formula  system  functional  remark  ⟨ICOHP⟩ of intact O–Y back bonds, before modification, surface O sites taking up 1 added H [eV]  back-bond strength as mean ICOHP after modification, intact O–Y bonds of surface O bonded to 1 added H [eV]
hydroxylated (111) surface of bixbyite Y₂O₃ with 3.1 bridging OH groups per nm², following adsorption of 0.5 HCl per nm²  in-plane supercell area: 1.94 nm2  r2SCAN+rVV10  from a provisional projection  -4.42  -2.54